First-principles data

At the scalar-relativistic r2SCAN level, a single gas-phase pair of neutral Pd and Ta atoms (lab energies for Pd on stationary Ta, classical scattering off the repulsive wall of the lowest electronic state found) (remark: not checked against measurements) shows a nuclear contribution to the stopping cross section at 159 eV of 359 eV Å², a nuclear contribution to the stopping cross section at 476 eV of 725 eV Å², a nuclear contribution to the stopping cross section at 1588 eV of 1440 eV Å² and a nuclear contribution to the stopping cross section at 4764 eV of 2460 eV Å².
According to r2SCAN, an In atom (bonded to 6 O; 3.16 Å from the defect) at an O vacancy holding two H (charge 0; as two H on metals; the missing O was bonded to 1 In, 1 Ga and 2 Zn; nearest metals Ga at 1.9 Å, Zn at 2.1 Å, Zn at 3.1 Å, In at 3.3 Å and In at 3.4 Å) in amorphous InGaZnO4 generated with a cooling rate of 270 K/ps (remark: not checked against measurements; a learned potential made the glass; includes a lasting rearrangement of the glass; with the core hole its sign may differ) has an initial-state In 1s core-level binding energy shift relative to the In average in the defect-free film of 0.54 eV and an In 1s BE shift (initial state only, same atom, defective minus pristine) of 0.68 eV.
At the rev-vdW-DF2//r2SCAN+rVV10 level, SiMe3(NMe2) adsorbed on bare monoclinic HfO2(-111) (not dissociated, surface concentration 0.76E14 cm-2) (remark: not checked against measurements) shows an E_slab+ads − E_slab − E_ads,free of -1.16 eV.
According to optB88-vdW//rev-vdW-DF2, the reaction ring-C6* → chain-C6* on Al/Ir-terminated IrAl(110) (chain-C6: a chain of bare carbon atoms, ring-C6: a ring of bare carbon atoms) (remark: the same calculation in rev-vdW-DF2 missed its lab check) has an activation energy from the adsorbed reactant of 0.58 eV.